Simulation summary

S4Se4Si3Sn, 2D sheet
functional: LDA
remark: doubtful
ionisation energy: 6.05 eV

trigonal Ga3InSe3Te (P3m1), Sb at the Se position (SbSe) (site 2 of 3), 1 in every 12 substituted
functional: PBE+D3(BJ)
energy of substitution: 2.02 eV